First-principles data

Task: estimate the BLYP result for CdNiOS (P4/nmm).
Answer: density of states within about 0.2 eV of the Fermi level 0.582 states/eV per atom

Task: estimate the optB86b-vdW result for CrRh$_{4}$NiGa$_{2}$ intermetallic (P4/mmm).
Answer: density of states within about 0.2 eV of the Fermi level 0.998 states/eV per atom, spin polarisation near the Fermi level -22.37 % and largest spin moment on one atom 2.329 μB

Task: estimate the MS1 result for Ta$_{4}$N$_{5}$ (tantalum nitride) (I4/m).
Answer: density of states within about 0.2 eV of the Fermi level 0.169 states/eV per atom

Task: estimate the hybrid DFT (HSE06) result for SrIrNi (Imma) (+0.8% uniaxial strain along [100]).
Answer: density of states within about 0.2 eV of the Fermi level 0.467 states/eV per atom, energy relative to the unstrained cell 0.512 meV/atom and uniaxial stress, positive in tension 1.167 GPa

Q: What does DFT-PBEsol give for VRe$_{8}$ intermetallic (I4/mmm) (cell parameters taken from VW$_{8}$)?
A: The density of states within about 0.2 eV of the Fermi level is 1.070 states/eV per atom.

Q: What does LAK give for WSi$_{3}$C$_{4}$ (R3m)?
A: The density of states within about 0.2 eV of the Fermi level is 0.203 states/eV per atom.

Q: What does LDA+SOC give for Ni$_{3}$Al intermetallic (Cmmm)?
A: The density of states within about 0.2 eV of the Fermi level is 0.887 states/eV per atom.

Q: What does rev-vdW-DF2 give for MnFe$_{3}$PtNi intermetallic (Pmm2) (P = 7.5 GPa) (remark: doubtful)?
A: The density of states within about 0.2 eV of the Fermi level is 1.046 states/eV per atom, the spin polarisation near the Fermi level is -12.20 % and the largest spin moment on one atom is 2.461 μB.

Q: What does DFT (r2SCAN) give for Co$_{5}$Si (cobalt silicide) (P-62m)?
A: The density of states within about 0.2 eV of the Fermi level is 0.963 states/eV per atom, the spin polarisation near the Fermi level is -68.58 % and the largest spin moment on one atom is 1.738 μB.

Q: What does DFT-PBEsol give for Ce$_{2}$Ir$_{3}$PdSi$_{4}$ (cerium iridium palladium silicide) (P-4m2) (P = 10 GPa) (remark: doubtful: the average over energy may be far from the value at the Fermi level itself, and can even change the other way)?
A: The density of states within about 0.2 eV of the Fermi level is 0.937 states/eV per atom.

Task: estimate the AM05 result for ZrCo$_{2}$Sb$_{2}$ (zirconium cobalt antimonide) (P-3m1).
Answer: density of states within about 0.2 eV of the Fermi level 0.844 states/eV per atom

Q: What does DFT-PBEsol give for SbTeSe$_{3}$ (P2$_{1}$/m) (P = 3 GPa) (remark: doubtful: the cell's symmetry or starting geometry may have kept it from a lower structure)?
A: The density of states within about 0.2 eV of the Fermi level is 0.367 states/eV per atom.

Q: What does revTPSS give for BaCuSeO6 (P312)?
A: The density of states within about 0.2 eV of the Fermi level is 0.527 states/eV per atom.

Q: What does DFT-PBEsol give for Au2CuIn4 (C2/m) (at 1 GPa)?
A: The density of states within about 0.2 eV of the Fermi level is 0.365 states/eV per atom.

Task: estimate the DFT-PBEsol result for AlB$_{4}$NP$_{4}$ (R3m) (P = 5 GPa).
Answer: density of states within about 0.2 eV of the Fermi level 0.208 states/eV per atom

Task: estimate the hybrid DFT (HSE06) result for L12 Pt3Sn (Pm-3m) (+1.8% shear strain between [110] and [001]).
Answer: density of states within about 0.2 eV of the Fermi level 0.218 states/eV per atom, mean Fermi velocity 3.865 10⁵ m/s, energy relative to the unstrained cell 1.502 meV/atom and shear stress 1.649 GPa

Task: estimate the BEEF-vdW result for Pd7Cu2 (C2/m).
Answer: density of states within about 0.2 eV of the Fermi level 1.393 states/eV per atom

Task: estimate the DFT-PBEsol result for tetragonal SrCuO$_{2}$ ([001] axis strained uniaxially by +1.5%).
Answer: density of states within about 0.2 eV of the Fermi level 0.178 states/eV per atom, mean Fermi velocity 6.752 10⁵ m/s, energy relative to the unstrained cell 1.268 meV/atom and uniaxial stress, positive in tension 2.370 GPa

Task: estimate the hybrid DFT (HSE06) result for ScAg$_{5}$ intermetallic (C2/m).
Answer: density of states within about 0.2 eV of the Fermi level 0.392 states/eV per atom, shear modulus (Hill average) 28.14 GPa, Young's modulus (Hill average) 76.16 GPa, Poisson's ratio (Hill average) 0.353, longitudinal speed of sound in a polycrystal 3.742 km/s and transverse speed of sound in a polycrystal 1.784 km/s

Task: estimate the HLE17 result for Sn4SiGe3 (R3m) (+0.75% uniaxial strain along [0001]).
Answer: density of states within about 0.2 eV of the Fermi level 0.103 states/eV per atom

Q: What does DFT (r2SCAN) give for FePt3B4 (Pmm2)?
A: The density of states within about 0.2 eV of the Fermi level is 0.323 states/eV per atom, the spin polarisation near the Fermi level is -6.36 % and the largest spin moment on one atom is 1.837 μB.

Task: estimate the DFT (r2SCAN) result for TaNiGa (P-62m).
Answer: density of states within about 0.2 eV of the Fermi level 0.420 states/eV per atom and energy relative to the F-43m structure 36.87 meV/atom

Task: estimate the hybrid DFT (HSE06) result for Mg$_{4}$AuCu$_{2}$Al intermetallic (C2/m) (remark: doubtful).
Answer: density of states within about 0.2 eV of the Fermi level 0.214 states/eV per atom

Task: estimate the v2-sregTM result for BaAuZn2Ga (I4mm).
Answer: density of states within about 0.2 eV of the Fermi level 0.549 states/eV per atom

Q: What does DFT (r2SCAN) give for La$_{4}$Al$_{2}$O (lanthanum aluminum oxide) (I4/mmm)?
A: The density of states within about 0.2 eV of the Fermi level is 0.687 states/eV per atom.

Task: estimate the DFT-PBEsol result for AgPd$_{2}$Zn intermetallic (Fm-3m).
Answer: density of states within about 0.2 eV of the Fermi level 0.202 states/eV per atom

Q: What does DFT-PBEsol give for BaMnAl$_{6}$ intermetallic (P4/mmm)?
A: The density of states within about 0.2 eV of the Fermi level is 0.539 states/eV per atom, the spin polarisation near the Fermi level is -33.33 %, the largest spin moment on one atom is 2.541 μB, the magnetocrystalline anisotropy (positive for an easy axis) is -0.033 meV/atom, the magnetocrystalline anisotropy per volume (positive for an easy axis) is -0.259 MJ/m³ and the orbital moment of the most magnetic element is 0.021 μB.

Task: estimate the DFT-PBEsol result for Ta$_{5}$Mo intermetallic (Cmmm) (P = 16 GPa).
Answer: density of states within about 0.2 eV of the Fermi level 1.039 states/eV per atom

Q: What does DFT (LDA) give for rock-salt ZnS (Fm-3m) (-1.6% biaxial strain in the (001) plane)?
A: The density of states within about 0.2 eV of the Fermi level is 0.222 states/eV per atom, the mean Fermi velocity is 4.065 10⁵ m/s, the energy relative to the unstrained cell is 4.704 meV/atom and the mean in-plane stress, positive in tension is -3.112 GPa.

Q: What does r²SCAN+SOC give for ordered LaAl$_{0.75}$In$_{0.25}$ (C2/m)?
A: The density of states within about 0.2 eV of the Fermi level is 0.469 states/eV per atom.

Q: What does BEEF-vdW give for CaCuGa$_{6}$ intermetallic (P4/mmm) (P = 5 GPa)?
A: The density of states within about 0.2 eV of the Fermi level is 0.235 states/eV per atom.

Task: estimate the hybrid DFT (HSE06) result for PuSn (Fm-3m) (remark: not the ground state).
Answer: density of states within about 0.2 eV of the Fermi level 1.963 states/eV per atom, spin polarisation near the Fermi level 9.40 % and largest spin moment on one atom 5.315 μB